r2SCAN gives La$_{2}$Ba$_{2}$Se$_{5}$ [Pnma, No. 62] a volume of 34.3 Å³/atom.
r2SCAN+rVV10 gives Sc2C [P-3m1] a volume of 17.9 Å³/atom.
r2SCAN+rVV10 predicts that a (001) slab of ordered KTe$_{0.5}$Se$_{1.5}$ [P2$_{1}$/c, No. 14] has a surface energy of 0.20 J/m2.
r2SCAN+U gives ferberite (iron(II) tungstate) [P2/c, No. 13] a free energy of adsorbed OH of 0.78 eV, an overpotential of oxygen evolution of 1.24 V, a free energy of the step from OH to O of 2.47 eV and a distance from 1.6 eV of the free energy of the step from OH to O of 0.87 eV.
r2SCAN gives HfZr3O [Pm-3m] a net magnetic moment of 0.00 μB/atom.
rVV10 predicts that Ni$_{2}$SbTe$_{2}$ [P6$_{3}$/mmc, No. 194] has a density of 7.42 g/cm³, an energy above competing phases of -23 meV/atom and a states at Fermi level of 0.56 per eV per atom.
r2SCAN gives SnPd$_{6}$Sc [P4/mmm, No. 123] a bulk modulus of 164 GPa.
a hydrogen-like model (on r2SCAN's band mass) gives a Li$_{\mathrm{i}}$ center in c-indium sesquioxide (remark: a hydrogen-like estimate) a defect's donor level, below the conduction-band bottom of 0.03 eV and a defect's deepest level, from the nearer band edge of 0.03 eV.
the study of doping limits (r2SCAN, against HSE06's band edges) predicts that CaLu2Se4 [Pnma] has a n-type doping limit below the conduction-band bottom of -0.55 eV, a p-type doping limit above the valence-band top of 0.35 eV and a lower doping limit of -0.55 eV.
r2SCAN predicts that Zr$_{8}$N$_{7}$ [C2/m, No. 12] has a density of 7.11 g/cm³, an energy above competing phases of 1 meV/atom, a cohesive energy of 7.11 eV/atom and a states at Fermi level of 0.30 per eV per atom.
r2SCAN+rVV10 predicts that PbCaSe$_{2}$ [R$\bar{3}$m, No. 166] has a formation energy of -1.48 eV/atom.
QSGW with the vertex gives Hg$_{2}$MgSe$_{3}$ [Imm2, No. 44] a band gap by QSGW with the vertex of 1.32 eV and a least direct gap by QSGW with the vertex of 1.32 eV.